First-principles data

r²SCAN gives a Ga atom (neighbours O at 1.81, 1.87, 1.90 and 1.93 Å; nearest metal Zn at 2.94 Å; 3.75 Å from the defect) at an O vacancy (charge +2; the missing O was bonded to 1 In and 2 Ga; nearest metals In at 2.0 Å, Ga at 2.7 Å, Ga at 3.0 Å, Ga at 3.2 Å and Ga at 3.7 Å) in amorphous InGaZnO4 of low density (4.75 g/cm³) (remark: not checked against measurements; a learned potential made the glass; includes a lasting rearrangement of the glass; without the cell's charged background, about 0.2 eV higher per unit of positive charge; with the core hole its sign may differ) an initial-state Ga 1s core-level binding energy shift relative to the Ga average in the defect-free film of 0.02 eV and an initial-state gallium 1s core-electron binding energy minus that of the same atom without the defect of 0.16 eV.

HISS gives an O vacancy holding one H in amorphous In-Ga-Zn oxide (In:Ga:Zn = 1:4:1) (remark: a learned potential made the glass; not checked against measurements; some of its traps are shallow in r2SCAN, and may ionise in a larger cell) a standard deviation over sites of the Fermi level at which charge states +1 and -1 have equal formation energy of 0.29 eV and a site-to-site variation (standard deviation) of the +1/-1 level, after any energetically favourable hop at each charge of 0.28 eV.

ωB97M-V/SMD//B3LYP-D4 with no outer waters gives the complexation reaction [Zr(OH)4(H2O)2] + H3PO4 ⇌ [Zr(HPO4)(OH)2(H2O)3] + H2O in aqueous medium (ligand, in any protonation state: phosphate) (remark: not checked against measurements, and ωB97M-V/SMD's mean absolute error on binding constants is 8.1 log units) a logarithmic equilibrium constant log K at 25 °C of 10.8 and a ΔrG° at 25 °C of -61.5 kJ/mol.

transition-state theory on optB88-vdW//r²SCAN+rVV10 gives the reaction HfCl4 → HfCl3* + Cl* at a full inhibitor layer of trichloro(propyl)silane (bound by Si(nPr)Cl3 → SiC3H7Cl* + 2 Cl*; 1.3 per nm²), less one molecule per cell, on pristine Ru(0001) (1.57 nm² supercell, gas pressure 10 Pa) (remark: not checked against measurements; an unconfirmed saddle; the inhibitors move aside, over an unknown barrier; with estimated vibrations) a kB T² d ln k/dT for the reaction from the adsorbed state at 250 °C of 0.21 eV, a log10 k_fwd (k_fwd in s⁻¹, adsorbed reactant) at 250 °C of 11.1, a log10 kr (reverse reaction, kr in s⁻¹) at 250 °C of 11.5 and a log10 of the gross forward rate per site in s⁻¹ at 250 °C, not corrected for the reverse reaction of 4.1.